Simulation summary

compound; symmetry; functional; harmonic mean of the directional hole effective masses [m_e]
CaSc2ZrO6; R3; DFT (LDA); 2.257